PBEsol at r²SCAN's lattice run on ordered Hf0.5Zr0.5O2 in Pc, H_i–La_Hf center, polar o-phase, Hf/Zr on alternating (001) planes, q = 0, defect point group C1 finished: H–O bond length at the defect = 0.992 Å, H···O distance from the defect H atom to the nearest acceptor it points toward = 1.862 Å
r²SCAN run on amorphous InGaZnO4 of low density (4.75 g/cm³), O atom (bonded to 3 Ga; 2.79 Å from the defect) at an O vacancy (charge +2; the missing O was bonded to 2 Ga and 1 Zn; nearest metals Ga at 2.5 Å, Ga at 2.9 Å, Zn at 3.0 Å, Ga at 3.6 Å and In at 3.8 Å) (remark: such values missed their lab check; a learned potential made the glass) finished: oxygen-17 quadrupolar coupling C_Q = 4.85 MHz, η_Q = 0.68